DFT results

| crystal | system | functional | remark | ΔrE for separately adsorbed species [eV] |
|---|---|---|---|---|
| reaction Ru(tmm)(CO)* → Ru(tmm)* + CO* on Ru(10-15) | tmm: trimethylenemethane | optB88-vdW//rev-vdW-DF2 | this method puts whole depositions too far uphill | 0.09 |
| the reaction CCC* → C2* + C* on Mo(111) | - | r2SCAN+rVV10//rev-vdW-DF2 | not checked against measurements | -1.14 |